formula; space group; system; method; remark; largest spin moment on one atom [μB]; experiment
americium(III) oxybromide; -; nanosheet; PBEsol; -; 5.304; -
Ni2OTi4; Fd-3m; -; HISS; -; 0.560; -
CrCu4FeS8Sn2; I-4m2; -; r2SCAN; doubtful; 3.692; -
Sb2SeTe2; Pnma; neutral Sb-on-Se antisite defect, 40-site supercell; r2SCAN; -; 0.280; -
KNaO5SmTa; P4/nmm; (100) face, d_slab = 5.7 Å; HSE06; -; 4.866; -
Cl6CrNaTl2; P-3m1; (10-10) face, d_slab = 6.0 Å; HSE06; -; 2.877; -
CoC4N2H8O4; C2/m; nanosheet, 2-layer stack; rVV10; -; 2.567; -
CrKSeTe; R3m; (11-20) face, d_slab = 3.9 Å; PBEsol; -; 2.914; -
CoK5O2Po; P4/mmm; -; EV93; -; 1.797; -
Cl6PuRb2; P-3m1; -; PBEsol; -; 3.948; -
double perovskite Ca2FeO6Sb; -; -; r2SCAN+rVV10; not the ground state; 4.070; -
ilmenite NiTiO3; R-3; -; PBEsol; not the ground state; 1.478; ordered moment = 2.2 μB (trigonal, for Ni, 4.2 K)
BiGdPd; F-43m; -; PBEsol; -; 6.983; -
potassium manganese trichloride; I4/mcm; -; mBEEF; -; 4.540; KMnCl3 (α, Pnma): ordered moment = 4.6 μB (for Mn)
HHoO; F-43m; -; BEEF-vdW; -; 3.815; -
GaMg2MnN4; Pmn2_1; -; HISS; -; 1.980; -